Relaxed structures from a DFT study of Si on C's site near the interface of SiO2 on 4H-SiC(11-20)

They can include metastable forms and reference structures, such as a clean host or a free molecule. Learned potentials proposed many of the starting structures, and made any amorphous part.

A periodic cell (C159H8O114Si213, charge -2), relaxed in HSE06:
494
Lattice="10.6618 10.0772 0 -10.6618 10.0772 0 0.455 0.5969 26.1351" pbc="T T T"
C -2.551 12.186 0.542
C 8.11 12.189 0.543
C -4.238 9.511 0.608
C 6.419 9.517 0.62
Si -7.857 10.226 0.63
Si 2.805 10.219 0.63
C -7.826 12.148 0.586
C 2.826 12.145 0.602
Si 4.579 5.184 0.74
C -6.111 7.07 0.668
C 4.555 7.071 0.673
C -0.608 7.219 0.738
Si -4.317 7.614 0.67
Si 6.345 7.617 0.679
Si -2.537 10.279 0.722
Si 8.12 10.285 0.734
Si 4.573 15.259 0.738
Si 1.03 2.629 0.752
C 0.939 4.526 0.784
C -4.324 4.591 0.836
Si -0.735 5.35 0.799
C -9.579 9.511 0.762
C 1.082 9.509 0.755
Si 1.025 12.707 0.779
Si -4.324 12.798 0.783
Si 6.336 12.798 0.783
C 0.937 14.604 0.794
C -4.319 14.668 0.839
Si -0.737 15.427 0.809
C -0.608 17.296 0.764
Si 1.18 7.665 0.893
Si 1.177 17.745 0.91
Si -1.637 2.727 2.147
Si 0.128 0.17 2.232
C -3.388 7.104 2.228
C 7.272 7.105 2.237
Si -1.611 7.768 2.236
C -6.985 9.613 2.202
C 3.675 9.611 2.204
C -1.645 9.654 2.237
C 9.016 9.656 2.244
Si -5.209 10.221 2.161
Si 0.129 10.243 2.229
Si 5.449 10.221 2.169
Si -6.963 12.74 2.19
Si 3.698 12.738 2.196
Si -1.64 12.801 2.15
C 0.125 2.053 2.253
C 3.687 4.547 2.253
C -1.631 4.618 2.28
Si -3.409 5.221 2.322
Si 1.913 5.157 2.296
Si -6.94 7.709 2.258
Si 3.721 7.707 2.259
C -5.198 12.109 2.266
C 0.12 12.128 2.269
C 5.463 12.11 2.267
C 3.685 14.623 2.254
C -1.633 14.693 2.286
Si 1.913 15.234 2.302
Si -3.41 15.298 2.327
Si -1.614 17.846 2.252
C 1.984 7.028 2.379
C 1.987 17.105 2.387
C -4.305 9.614 3.727
C 6.356 9.615 3.732
C -7.868 12.134 3.743
C 2.792 12.133 3.746
C -2.53 12.162 3.727
C 8.134 12.165 3.725
Si 1.013 2.678 3.794
C -4.312 4.57 3.822
C 1.017 4.559 3.824
Si -0.75 5.212 3.816
Si 4.576 5.197 3.796
C -6.047 7.097 3.781
C -0.745 7.114 3.787
C 4.611 7.097 3.787
Si -4.28 7.73 3.771
Si 1.037 7.716 3.83
Si 6.378 7.73 3.778
C -9.634 9.609 3.77
C 1.027 9.606 3.768
Si -7.86 10.243 3.754
Si 2.8 10.24 3.756
Si -2.534 10.269 3.766
Si 8.126 10.271 3.77
Si -4.313 12.756 3.791
Si 1.011 12.753 3.8
Si 6.351 12.757 3.79
C -4.314 14.647 3.826
C 1.016 14.636 3.827
Si -0.752 15.288 3.821
Si 4.578 15.274 3.792
C -0.746 17.19 3.796
Si 1.036 17.796 3.834
Si 0.131 0.169 5.313
C 0.126 2.059 5.325
Si -1.647 2.694 5.297
C -1.644 4.581 5.336
C 3.685 4.573 5.327
Si -3.42 5.208 5.344
Si 1.911 5.203 5.349
C -3.408 7.105 5.313
C 7.25 7.104 5.321
Si -6.963 7.724 5.314
Si -1.637 7.733 5.323
Si 3.697 7.722 5.322
C -6.975 9.613 5.295
C -1.651 9.625 5.305
C 3.686 9.612 5.298
C 9.011 9.625 5.305
Si -5.199 10.244 5.289
Si 0.131 10.243 5.313
Si 5.46 10.243 5.292
C -5.203 12.136 5.32
C 0.123 12.134 5.325
C 5.461 12.136 5.317
Si -6.981 12.761 5.299
Si -1.65 12.769 5.299
Si 3.682 12.759 5.298
C -1.648 14.656 5.338
C 3.685 14.65 5.322
Si -3.424 15.285 5.349
Si 1.911 15.28 5.346
Si -1.641 17.811 5.327
C 1.92 7.098 5.353
C 1.922 17.176 5.354
C -6.078 7.103 6.842
Si -4.303 7.729 6.849
C -4.314 9.618 6.834
C 1.016 9.617 6.849
C 6.346 9.618 6.835
Si -7.867 10.248 6.842
Si 2.793 10.244 6.845
Si -2.538 10.251 6.85
Si 8.122 10.252 6.846
C -7.872 12.142 6.836
C -2.543 12.145 6.837
C 2.789 12.14 6.832
C 8.122 12.146 6.835
Si 1.013 2.69 6.869
C -4.312 4.578 6.868
C 1.019 4.577 6.877
Si -0.754 5.213 6.87
Si 4.572 5.208 6.87
C -0.75 7.109 6.857
C 4.579 7.103 6.856
Si 1.028 7.727 6.879
Si 6.352 7.729 6.857
C -9.645 9.619 6.85
Si -4.32 12.765 6.862
Si 1.011 12.764 6.862
Si 6.344 12.765 6.858
C -4.316 14.655 6.874
C 1.017 14.654 6.871
Si -0.758 15.288 6.87
Si 4.576 15.284 6.859
C -0.752 17.185 6.859
Si 1.025 17.807 6.874
C 0.12 2.07 8.407
Si -1.656 2.695 8.386
C -1.646 4.582 8.393
C 3.682 4.579 8.402
Si -3.419 5.212 8.4
Si 1.907 5.213 8.419
C -3.413 7.107 8.379
C 1.911 7.107 8.405
C 7.24 7.108 8.391
Si -6.97 7.729 8.377
Si -1.638 7.732 8.398
Si 3.685 7.726 8.401
C -6.981 9.618 8.377
C -1.653 9.622 8.387
C 3.676 9.617 8.382
C 9.007 9.622 8.379
Si -5.204 10.25 8.384
Si 0.124 10.25 8.394
Si 5.45 10.248 8.383
Si 10.784 10.255 8.393
C -5.212 12.144 8.395
C 0.116 12.146 8.393
C 5.45 12.143 8.388
Si -6.989 12.769 8.384
Si -1.658 12.769 8.387
Si 3.673 12.764 8.377
C -1.651 14.659 8.393
C 3.683 14.655 8.388
Si -3.428 15.29 8.409
Si 1.909 15.29 8.404
C 1.916 17.186 8.396
Si -1.647 17.81 8.394
C -4.309 4.58 9.93
Si -0.751 5.215 9.932
C -6.071 7.103 9.892
C -0.747 7.108 9.924
C 4.575 7.106 9.929
Si -4.296 7.731 9.918
Si 6.346 7.733 9.933
C -9.654 9.628 9.927
C -4.318 9.622 9.919
C 1.003 9.626 9.924
C 6.332 9.624 9.919
Si 2.777 10.243 9.93
Si -7.873 10.25 9.922
Si -2.541 10.25 9.935
Si 8.107 10.252 9.917
C -7.884 12.141 9.907
C -2.556 12.147 9.919
C 2.774 12.141 9.896
C 8.108 12.146 9.913
Si -4.33 12.771 9.944
Si 1.001 12.775 9.936
Si 6.332 12.768 9.936
C -4.317 14.659 9.941
C 1.018 14.665 9.933
Si -0.758 15.293 9.924
Si 4.579 15.287 9.925
C -0.749 17.188 9.919
Si 1.024 17.815 9.929
Si 1.004 2.698 9.962
C 1.02 4.581 9.951
Si 4.568 5.215 9.951
Si 1.027 7.73 9.96
C -3.383 7.11 11.435
Si -6.954 7.721 11.422
C 8.988 9.627 11.444
Si -7.008 12.769 11.445
Si 3.65 12.766 11.431
C 1.931 17.195 11.444
C 0.096 2.08 11.516
Si -1.674 2.695 11.456
C -1.638 4.58 11.453
C 3.68 4.572 11.48
Si -3.41 5.215 11.464
Si 1.913 5.231 11.501
C 1.903 7.111 11.474
C 7.255 7.118 11.458
Si -1.602 7.734 11.48
Si 3.67 7.714 11.484
C -6.975 9.608 11.453
C -1.654 9.628 11.47
C 3.655 9.611 11.466
Si -5.206 10.258 11.466
Si 0.121 10.266 11.472
Si 5.415 10.253 11.461
Si 10.765 10.262 11.468
C -5.231 12.149 11.48
C 0.094 12.177 11.473
C 5.423 12.151 11.466
Si -1.673 12.777 11.455
C -1.648 14.668 11.45
C 3.684 14.652 11.451
Si -3.429 15.299 11.478
Si 1.922 15.306 11.464
Si -1.635 17.821 11.457
C -6.004 7.048 12.886
C -7.942 12.102 12.911
C 2.709 12.135 12.902
C -4.304 4.58 13.004
Si -0.722 5.234 12.982
Si 4.557 5.183 13.047
C -0.719 7.109 13.002
C 4.6 7.069 12.977
Si -4.261 7.742 12.956
Si 6.328 7.755 12.981
C -4.326 9.63 12.998
C 6.262 9.643 12.995
C 0.984 9.67 12.987
Si -7.904 10.231 12.981
Si -2.531 10.223 13.038
Si 2.751 10.238 13.016
Si 8.042 10.226 12.975
C -2.594 12.131 12.983
C 8.053 12.117 12.96
Si -4.346 12.774 13.036
Si 0.994 12.844 13.009
Si 6.306 12.772 13.022
C -4.311 14.664 13.024
C 1.068 14.735 13.026
Si 4.586 15.249 12.996
Si -0.73 15.333 12.957
C -0.715 17.209 12.984
Si 1.067 17.828 12.993
C 0.993 19.695 12.986
Si 1 2.719 13.085
C 1.066 4.609 13.053
Si 1.121 7.759 13.155
Si -1.729 2.702 14.414
Si -6.804 7.692 14.377
C 8.965 9.561 14.438
Si -7.082 12.631 14.432
Si 3.544 12.701 14.415
Si -1.728 12.881 14.407
C -1.682 4.569 14.453
Si -3.397 5.304 14.486
C -3.384 7.171 14.507
C 7.247 7.191 14.504
Si 3.721 7.719 14.524
C -6.947 9.532 14.473
Si 10.673 10.2 14.477
Si 0.104 10.361 14.48
C 5.326 12.143 14.537
C -0.005 12.25 14.491
C -1.659 14.749 14.46
Si -3.411 15.418 14.498
C 2.078 17.302 14.505
Si -1.662 17.795 14.502
C 0.016 1.999 14.595
C 3.718 4.426 14.6
Si -1.59 7.665 14.557
C -1.566 9.548 14.559
C 3.619 9.638 14.578
Si -5.208 10.217 14.572
Si 5.36 10.244 14.589
C -5.29 12.101 14.563
C 3.707 14.602 14.58
Si 1.979 15.429 14.579
Si 1.937 5.162 14.703
H 8.479 9.94 15.344
H -2.09 9.925 15.444
Si 1.745 7.209 15.578
H -7.777 12.097 15.62
H 2.852 12.24 15.633
O -5.913 7.273 15.713
O 0.817 4.606 15.783
O -4.263 5.028 15.845
O 4.808 7.354 15.787
O -7.605 9.484 15.78
O -4.465 9.465 15.828
O 6.213 9.541 15.811
O 1.006 10.262 15.813
O 5.454 12.78 15.839
O 0.946 15.218 15.812
O -0.97 17.05 15.831
O 0.55 19.521 15.82
Si -0.706 5.165 15.924
O -0.987 6.788 15.872
O 8.362 12.347 15.904
O -2.231 12.469 15.931
O -5.175 12.739 15.86
O 0.286 12.709 15.856
O -4.253 15.079 15.851
Si -0.664 15.445 15.889
Si 1.785 18.491 15.937
O 0.227 2.204 16.038
Si -4.377 7.821 15.964
Si 6.317 7.899 15.983
Si 2.349 9.37 15.992
Si -5.68 14.323 15.995
Si 4.968 14.36 15.98
Si -1.09 2.677 16.932
Si -0.992 12.967 16.88
O -1.192 4.291 17.212
O -1.094 14.577 17.196
O 1.594 6.922 17.251
O 1.685 17.714 17.339
O 4.371 4.537 17.444
O -3.79 7.501 17.44
O 7.016 7.583 17.424
O 4.359 14.621 17.442
O 2.608 9.228 17.549
O -1.146 1.943 18.334
O -0.929 12.216 18.268
Si 1.937 7.884 18.557
Si -3.527 8.148 18.913
Si 7.215 8.169 18.931
O -2.071 8.838 18.949
Si 1.78 17.844 18.94
O 8.678 8.884 19.02
Si 4.57 14.229 18.986
Si -6.093 14.288 19.004
O 0.625 8.861 19.075
O 3.527 7.798 19.227
O -7.296 7.974 19.21
O -4.817 9.117 19.172
O 5.939 9.129 19.183
O -6.419 12.732 19.256
O 4.074 12.733 19.256
O 6.131 14.308 19.371
O -4.538 14.461 19.406
O 0.695 18.963 19.393
O -7.104 10.366 19.718
O 1.486 6.683 19.755
O 3.667 10.288 19.785
Si -1.305 12.171 19.834
O 1.45 16.506 19.799
Si -1.353 2.076 19.925
O 3.636 5.089 19.935
Si 4.47 8.917 19.858
Si -6.268 9.021 19.876
Si -0.729 9.158 19.853
O 3.739 15.235 19.914
Si -0.756 19.285 20.036
O -3.538 7.087 20.126
O 7.228 7.101 20.145
O -2.852 12.55 20.076
O 1.825 2.24 20.205
Si -7.303 11.847 20.248
O -0.921 10.705 20.305
Si 3.331 11.737 20.27
O 1.758 12.078 20.267
O 7.774 12.473 20.278
O 9.791 10.742 20.501
O -0.488 3.227 20.632
Si -3.728 13.781 20.63
Si 2.419 5.834 20.71
O -0.473 13.232 20.724
Si 6.894 13.754 20.686
Si 2.482 15.726 20.785
Si 0.995 3.152 21.251
O -2.911 4.884 21.309
O -0.84 8.454 21.322
Si 1.004 13.036 21.315
O -2.853 14.95 21.307
O 1.559 4.635 21.418
O -6.057 8.629 21.43
O 4.745 8.594 21.429
O 1.705 14.483 21.442
O -0.873 18.493 21.43
Si -3.467 6.372 21.568
Si -3.449 16.423 21.574
O -6.881 11.892 21.805
O 3.748 11.892 21.825
O -4.733 13.292 21.779
O 5.835 13.36 21.82
O 3.085 6.611 21.991
O 3.061 16.646 21.992
O 5.716 6.306 22.194
O -4.959 6.37 22.212
Si -6.234 7.347 22.39
Si 4.467 7.33 22.381
O 1.027 2.416 22.718
O -2.49 7.051 22.658
Si -1.594 8.393 22.734
Si -5.599 12.294 22.673
Si 5.024 12.296 22.694
O -2.519 17.083 22.727
O 1.018 12.37 22.805
Si -1.647 18.429 22.834
O -4.731 10.991 23.015
O 5.935 11.02 23.012
O -2.603 9.605 23.104
O 8.022 9.579 23.159
O -6.283 7.867 23.918
O 4.434 7.855 23.922
O -0.496 8.304 23.939
Si -3.426 10.724 23.926
Si 7.22 10.739 23.943
O -2.559 12.097 23.966
O 8.114 12.095 23.968
O -6.086 12.99 24.041
O -0.52 18.345 24
Si 0.883 3.169 24.134
O -0.609 3.787 24.077
O 4.545 12.962 24.076
O -0.607 13.849 24.08
Si 0.869 13.203 24.176
O 2.257 4.034 24.354
O 2.233 14.089 24.368
O -3.058 4.55 24.465
O -3.055 14.628 24.47
Si -1.995 3.302 24.775
Si -2.001 13.376 24.775
Si 3.666 3.662 25.124
Si 3.644 13.732 25.146
Si -6.704 8.336 25.39
Si 3.973 8.33 25.377
Si -0.348 8.972 25.392
O -4.155 10.443 25.383
O 6.499 10.469 25.401
Si -0.355 19.048 25.433
Si -2.891 5.782 25.53
O -3.217 7.399 25.48
O 7.455 7.403 25.493
O 0.975 9.948 25.547
O -6.787 9.973 25.499
O 3.881 9.969 25.499
O -1.504 10.1 25.54
Si -2.886 15.862 25.533
O 0.794 2.455 25.601
O 4.338 5.083 25.558
O 9.156 10.103 25.557
O 0.771 12.522 25.648
O 4.321 15.159 25.559
O 0.97 20.022 25.558
O -1.285 5.641 25.708
O 2.482 7.736 25.715
O -1.278 15.721 25.709
O 2.471 17.814 25.728
H -4.636 12.953 25.753
H 6.023 12.958 25.752
H 1.918 5.527 26.051
H 1.914 15.599 26.058
